DFT results

rhombohedral HfTeH2 (R3m) was studied in TM, where its electron band mass equals 0.28 mₑ. rhombohedral Ga2Mg2BaLi2 (R-3m) (in the unit cell of Li2BaMg2Si2) was studied in HSE, where its DOS within ~0.2 eV of EF equals 0.493 states/eV per atom. Within HSE, cubic InCu3 (Pm-3m) is found to have a DOS within ~0.2 eV of EF of 0.237 states/eV per atom and an average band velocity magnitude at EF of 13.93 10⁵ m/s. Within optB88-vdW, monoclinic GaBNSb (Cm) is found to have a DOS within ~0.4 eV of EF of 0.141 states/eV per atom. Within GGA-PBEsol, trigonal HfTi4ZrN6 (P3m1) is found to have a DOS within ~0.4 eV of EF of 0.375 states/eV per atom, a shear modulus (VRH average) of 184.5 GPa, a Young's modulus E in the Hill approximation of 455.1 GPa, an elastic tensor component C11 of 511.1 GPa, an elastic tensor component C12 of 142.7 GPa and an elastic tensor component C13 of 190.5 GPa. orthorhombic Mg3Ba (Pmmm) was studied in PET-OMat-S (machine-learned potential), where its E_f equals 0.0 eV atom⁻¹. monoclinic HgCdSr4As4 (Cm) (biaxial ε∥ = +0.5%, (001) plane) was studied in HSE, where its longest Cd–X distance (X = first-shell neighbor) equals 2.889 Å and its strain perpendicular to the (001) plane equals -0.495 %. Within optB88-vdW, trigonal RhMo2S2Se4 (P3m1) is found to have an average volume per atom of 21 Å3/atom. Within r²SCAN, MgNbIrZn (F-43m) is found to have a calculated density of 9.964 g/cm³, an avg. NN distance rNN of 2.727 Å, a unit-cell edge length a of 6.298 Å and a Nb-site bond length averaged over the 8 nearest neighbours of 2.727 Å. Within PET-OMat-S (machine-learned potential), chalcopyrite GaAgTe2 (biaxial ε∥ = -3%, (110) plane) is found to have a wavenumber of the lowest-lying optical phonon at the Brillouin zone centre (negative if imaginary) of 24.35 cm^-1. Within r²SCAN, trigonal Mo3Nb2HfN6 (P312) is found to have an E_f of -0.9 eV atom⁻¹. tetragonal NiRh4 (I4/m) (pressurized to 5 GPa) was studied in SG4, where its DOS within ~0.2 eV of EF equals 1.448 states/eV per atom.